ZrFe4P2 [P42/mnm] was studied in MGGAC, where its density of states within about 0.4 eV of the Fermi energy equals 0.651 states/eV per atom, its degree of spin polarisation around E_F equals -30.39 % and its largest on-site spin moment equals 2.259 μB.
A neutral Se interstitial in Ni3GeSe4 [I-42m] (32-atom cell) was studied in HSE12s (remark: doubtful: the cells may differ in a second way, such as a distortion that only some of them made, so their differences needn't come from the stated change), where its density of states within about 0.4 eV of the Fermi energy equals 0.251 states/eV per atom.
An Au atom occupying a Pd lattice site (Au_Pd) (site 1 of 2) in D024 TiPd3 (1 in 36) was studied in optB86b-vdW, where its density of states within about 0.4 eV of the Fermi energy equals 0.598 states/eV per atom.
Re3Fe3Ga2 [Pmmm] was studied in r²SCAN, where its density of states within about 0.4 eV of the Fermi energy equals 0.651 states/eV per atom, its degree of spin polarisation around E_F equals -7.32 % and its largest on-site spin moment equals 2.875 μB.
HfAsP [P4/nmm] was studied in r²SCAN, where its density of states within about 0.4 eV of the Fermi energy equals 0.307 states/eV per atom.
A Zn atom occupying a Ga lattice site (Zn_Ga) in Fe4Ir2GaGe [P-4m2] (1 in 4) was studied in GGA-PBEsol, where its density of states within about 0.4 eV of the Fermi energy equals 0.638 states/eV per atom, its degree of spin polarisation around E_F equals -18.13 %, its net spin magnetic moment per cell equals 38.94 μB and its largest on-site spin moment equals 2.806 μB.
Within SG4, a F atom occupying a B lattice site (F_B) (site 2 of 6) in Na3B20 [P2/m] (1 in 40) is found to have a density of states within about 0.4 eV of the Fermi energy of 0.086 states/eV per atom.
A Lu atom occupying a La lattice site (Lu_La) in LaAu3As2 [P-1] (1 in 4) was studied in GGA-PBEsol, where its density of states within about 0.4 eV of the Fermi energy equals 0.222 states/eV per atom.
A neutral Ni vacancy in Ta2Rh5Ni [Pbam] (32-atom cell) was studied in HSE12s, where its density of states within about 0.4 eV of the Fermi energy equals 0.464 states/eV per atom.
Zr2GaSb3 [P-4m2] was studied in r²SCAN+D3(BJ)-ATM+SOC, where its density of states within about 0.4 eV of the Fermi energy equals 0.342 states/eV per atom.
Pd2Cu2In [C2/m] was studied in r²SCAN, where its density of states within about 0.4 eV of the Fermi energy equals 0.346 states/eV per atom.
Within HSE, a Ni atom occupying a Pd lattice site (Ni_Pd) in Sr6PdZn [P-31c] (1 in 4) is found to have a density of states within about 0.4 eV of the Fermi energy of 0.771 states/eV per atom.
LaIrGe2Si [I4mm] was studied in MVS, where its density of states within about 0.4 eV of the Fermi energy equals 0.281 states/eV per atom.
An Al atom occupying a Ge lattice site (Al_Ge) (site 3 of 7) in Ge7C [Pm] (1 in 28) was studied in HSE, where its density of states within about 0.4 eV of the Fermi energy equals 0.089 states/eV per atom.
La2Cu3CdSn4 [P-4m2] was studied in r²SCAN (remark: doubtful), where its density of states within about 0.4 eV of the Fermi energy equals 0.284 states/eV per atom.
A neutral F interstitial in Rb2PdF5 [P4/mmm] (32-atom cell) was studied in rev-vdW-DF2 (remark: doubtful: the average over energy may be far from the value at the Fermi level itself, and can even change the other way), where its density of states within about 0.4 eV of the Fermi energy equals 0.229 states/eV per atom.